{"compound": "Zn8InTi7F48", "space_group": "R-3", "method": "r²SCAN0", "theoretical density [g/cm³]": 3.71, "E_compound − E_competing phases [meV/atom]": 37}
{"compound": "Sc6IrO12", "space_group": "R-3", "method": "r²SCAN+rVV10", "remark": "the magnetic order is undecided", "max. atomic moment [μ_B]": 1.20, "spontaneous magnetization [T]": 0.16, "energy change from FM to the most stable non-FM ordering [meV per magnetic atom]": -5}
{"compound": "Mg4TiN4", "space_group": "P-1", "method": "r²SCANh", "average volume per atom [A^3/atom]": 11.8}
{"compound": "Fe2Ni3", "space_group": "C2/m", "method": "r2SCAN", "average volume per atom [A^3/atom]": 11.0}